| compound | space group | system | functional | remark | result |
|---|---|---|---|---|---|
| Na2TaNbO4 | Pmma | - | r2SCAN+rVV10 | - | theoretical density 7.40 g cm⁻³; energy above the convex hull of competing phases -4 meV atom⁻¹; atomisation energy per atom 6.10 eV atom⁻¹ |
| Li2Ta5Ru3Ir3Al2Sn3 | C2 | - | r2SCAN | - | V/N 16.5 Å³/atom |
| Mg9MnO10 | Cmmm | - | r2SCAN+U | - | V/N 9.5 Å³/atom |
| Nb2Mo2O11 | P-1 | - | r2SCAN | - | shear modulus G 55 GPa; Young's modulus of elasticity 144 GPa |
| LaBiMgGeO6 | R3 | - | r2SCAN+U | - | formation energy per atom -2.53 eV atom⁻¹ |
| CsCl-type RuSi | Pm-3m | elements: metals | r2SCAN | - | lowest antisite pair formation energy 3.76 eV |
| Pr3Sm2Ge3 | P6_3/mcm | - | PBEsol | 4f moments left out | magnetization M 0.00 μ_B/atom |
| Ba7Ir2O13 | P-1 | - | HSE06 | - | calculated direct band gap 2.12 eV |
| H2SiCO | Cmc2_1 | - | an optimally tuned hybrid (PBE-based) | - | calculated smallest vertical gap minus fundamental gap at the optimally tuned hybrid level 0.00 eV; short-range HFX fraction α_SR (tuned) 42.4 %; mean-square spread of the Wannier orbital chosen for optimal tuning 1.43 Å² |
| TlAlS2 | I-42d | - | r2SCAN | - | formation energy per atom -1.00 eV atom⁻¹ |
| RaHfN2 | Pbca | - | r2SCAN | - | formation energy per atom -1.42 eV atom⁻¹ |
| Ba2SrMgTa2O9 | P63/mmc | - | r2SCAN+U, scaled to measurement | - | Mn²⁺ emission energy (r2SCAN+U) 1.64 eV |
| PdIn14Ge6S28 | P-1 | - | r2SCANh | - | V/N 23.0 Å³/atom |
| Hf7B10N2 | P-6m2 | - | PBEsol | - | shear modulus G 226 GPa; Young's modulus of elasticity 528 GPa |
| LiYGe | P-62m | - | r2SCAN | - | compression modulus 64 GPa |
| K2Zr6O4N5 | C2/m | - | r2SCAN | - | V/N 14.6 Å³/atom |